DFT results

Crystal, Case, Method, Remark, Result
"Si(100)-(2×1), with one OH and one H on each dimer, and every OH on the same side of the row", "reaction O-H* + Ru(dmbd)(CO)3 → O-Ru(CO)3(dmbd·H)* (Ru(dmbd)(CO)3 = tricarbonyl(2,3-dimethylbutadiene)ruthenium), 1.18 nm² cell, gas at 10 Pa", transition-state theory on ωB97M-V//r2SCAN+rVV10, r2SCAN+rVV10 missed its lab check on sticking probabilities; the saddle may be that of another motion, "Ea(from adsorbed state, 250 °C) in the Arrhenius rate law 1.51 eV; decadic logarithm of the rate coefficient in s⁻¹ for reaction out of the adsorbed state at 250 °C -2.0; log10 of the backward rate constant (s⁻¹) at 250 °C 1.2; log10 of the site-normalized forward reaction rate in s⁻¹ at 250 °C, treating the reaction as irreversible -10.1"
OH-terminated amorphous HfO2 (6.7 OH nm⁻²), "reaction O-H* + SiH3Cl → O-SiH3* + HCl, at a gas pressure of 10 Pa, in a 1.19 nm² simulation cell", transition-state theory on rev-vdW-DF2//r2SCAN+rVV10, this method missed its lab check on sticking probabilities; a lower path may exist; one patch of a glass that a learned potential made; other bonds change too, "Ea(from adsorbed state, 250 °C) in the Arrhenius rate law 0.86 eV; decadic logarithm of the rate coefficient in s⁻¹ for reaction out of the adsorbed state at 250 °C 4.9; log10 of the backward rate constant (s⁻¹) at 250 °C 4.0; base-10 logarithm of the reactive sticking coefficient, 250 °C -8.2"
clean (110) surface of tungsten, "reaction C4H10N* + H2O → BuNH2 + OH* at a full inhibitor layer of butylamine (bound by BuNH2 → C4H10N* + ½ H2; 6.1 per nm²), at a gas pressure of 10 Pa, in a 1.48 nm² simulation cell", transition-state theory on rev-vdW-DF2//r2SCAN+rVV10, r2SCAN+rVV10 missed its lab check on layers' densities and losses, "Ea(from adsorbed state, 250 °C) in the Arrhenius rate law 0.66 eV; decadic logarithm of the rate coefficient in s⁻¹ for reaction out of the adsorbed state at 250 °C 3.3; base-10 logarithm of the reactive sticking coefficient, 250 °C -9.4"
"OH- and NH-terminated β-Si3N4(0001) (6.0 OH/nm², 6.0 NH/nm²)", "reaction Mo(PhEt)2 → Mo(PhEt)* + PhEt (Mo(PhEt)2 = bis(ethylbenzene)molybdenum), at a gas pressure of 10 Pa, in a 1.50 nm² simulation cell", transition-state theory on ωB97M-V//r2SCAN+rVV10, r2SCAN+rVV10 missed its lab check on sticking probabilities; a higher saddle may lie on the way; a lower path may exist; an upper limit; the slab has a lower form; with estimated vibrations, "Ea(from adsorbed state, 250 °C) in the Arrhenius rate law 2.40 eV; decadic logarithm of the rate coefficient in s⁻¹ for reaction out of the adsorbed state at 250 °C -10.3; base-10 logarithm of the reactive sticking coefficient, 250 °C -19.7"
OH-terminated amorphous Al2O3 (7.2 OH nm⁻²), "reaction C4H10O3P* + H2O → BuPO3H2 + OH* at a full inhibitor layer of butylphosphonic acid (bound by BuPO3H2 + OH* → PC4H10O3* + H2O; 5.4 per nm²), at a gas pressure of 10 Pa, in a 1.11 nm² simulation cell", transition-state theory on HSE06-D3(BJ)//r2SCAN+rVV10, r2SCAN+rVV10 missed its lab check on layers' densities and losses; an upper limit; one patch of a glass that a learned potential made; the reference surface relaxed to a lower form; the slab has a lower form, "Ea(from adsorbed state, 250 °C) in the Arrhenius rate law 0.96 eV; decadic logarithm of the rate coefficient in s⁻¹ for reaction out of the adsorbed state at 250 °C 2.0; base-10 logarithm of the reactive sticking coefficient, 250 °C -11.7"
OH-terminated amorphous SiO2 (4.1 OH nm⁻²), "reaction O-H* + Cu(dmap)2 → O-Cu(dmap)* + Hdmap (Cu(dmap)2 = bis(1-dimethylamino-2-propoxo)copper) at a full inhibitor layer of (dimethylamino)trimethylsilane (bound by SiMe3(NMe2) + H* → SiC3H9* + C2H7N; 2.8 per nm²), at a gas pressure of 10 Pa, in a 1.45 nm² simulation cell", transition-state theory on optB88-vdW//r2SCAN+rVV10, not checked against measurements; crowded by its periodic images; one patch of a glass that a learned potential made; the slab has a lower form; with estimated vibrations, "Ea(from adsorbed state, 250 °C) in the Arrhenius rate law 1.91 eV; decadic logarithm of the rate coefficient in s⁻¹ for reaction out of the adsorbed state at 250 °C -8.5"
clean (0001) surface of ruthenium, "reaction HfCp(NMe2)3 → C11H22HfN3* + H* (by C-H scission; HfCp(NMe2)3 = (cyclopentadienyl)tris(dimethylamido)hafnium) at a full inhibitor layer of (dimethylamino)dimethyl(octyl)silane (bound by SiMe2(nOct)(NMe2) → SiC12H28N* + ½ H2; 1.9 per nm²), less one molecule per cell,, at a gas pressure of 10 Pa, in a 1.57 nm² simulation cell", transition-state theory on rev-vdW-DF2//r2SCAN+rVV10, not checked against measurements; the reference layer relaxed to a lower form; with estimated vibrations, "Ea(from adsorbed state, 250 °C) in the Arrhenius rate law 0.89 eV; decadic logarithm of the rate coefficient in s⁻¹ for reaction out of the adsorbed state at 250 °C -0.2; log10 of the backward rate constant (s⁻¹) at 250 °C 6.7; base-10 logarithm of the reactive sticking coefficient, 250 °C -8.5"
bare TiN(100) slab, "reaction SiH3(NSi2H6) → SiH2(NSi2H6)* + H* at a full inhibitor layer of aniline (bound by aniline → C6H6N* + ½ H2; 4.5 per nm²), at a gas pressure of 10 Pa, in a 1.78 nm² simulation cell", transition-state theory on r2SCAN+rVV10, not checked against measurements; its electronic state is in doubt; with estimated vibrations, "Ea(from adsorbed state, 250 °C) in the Arrhenius rate law 1.51 eV; log10 A (s⁻¹), reaction from the adsorbed state, 250 °C 8.5; decadic logarithm of the rate coefficient in s⁻¹ for reaction out of the adsorbed state at 250 °C -6.1"
bare Cu(111), "reaction [C4H10O3P]* + HfI4 → I* + [C4H10O3P]HfI3* at a full inhibitor layer of butylphosphonic acid (bound by BuPO3H2 → PC4H10O3* + ½ H2; 5.4 per nm²), less one molecule per cell,, 1.48 nm² cell, gas at 10 Pa", transition-state theory on r2SCAN+rVV10, "not checked against measurements; a lower path may exist; from a constrained structure, not a true saddle; the reference layer relaxed to a lower form; the top may be a constrained point on the way into the layer; with estimated vibrations", "Ea(from adsorbed state, 250 °C) in the Arrhenius rate law 1.97 eV; log10 A (s⁻¹), reaction from the adsorbed state, 250 °C 13.1; decadic logarithm of the rate coefficient in s⁻¹ for reaction out of the adsorbed state at 250 °C -5.9; log10 of the backward rate constant (s⁻¹) at 250 °C -8.4; base-10 logarithm of the reactive sticking coefficient, 250 °C -21.0"
clean (111) surface of platinum, "reaction [C4H9S]* + MoCl5 → Cl* + [C4H9S]MoCl4 at a full inhibitor layer of butanethiol (bound by BuSH → C4H9S* + ½ H2; 5.4 per nm²), less one molecule per cell,, at a gas pressure of 10 Pa, in a 1.67 nm² simulation cell", transition-state theory on optB88-vdW//r2SCAN+rVV10, "not checked against measurements; a lower path may exist; from a constrained structure, not a true saddle; the products lie above the transition state; the top may be a constrained point on the way into the layer; with estimated vibrations", "Ea(from adsorbed state, 400 °C) in the Arrhenius rate law 0.38 eV; decadic logarithm of the rate coefficient in s⁻¹ for reaction out of the adsorbed state at 400 °C 10.7; base-10 logarithm of the reactive sticking coefficient, 400 °C -3.8"
"theta-TaN(0001), NH-terminated, with NH filling all sites of the next N layer", "reaction N-H* + SiMe3(NMe2) → N-SiMe3* + HNMe2 (SiMe3(NMe2) = (dimethylamino)trimethylsilane), at a gas pressure of 10 Pa, in a 0.89 nm² simulation cell", transition-state theory on r2SCAN+rVV10, this method missed its lab check on sticking probabilities; a structure isn't fully relaxed, "Ea(from adsorbed state, 250 °C) in the Arrhenius rate law 2.86 eV; log10 A (s⁻¹), reaction from the adsorbed state, 250 °C 9.6; decadic logarithm of the rate coefficient in s⁻¹ for reaction out of the adsorbed state at 250 °C -17.9; log10 of the backward rate constant (s⁻¹) at 250 °C -17.6; base-10 logarithm of the reactive sticking coefficient, 250 °C -29.9"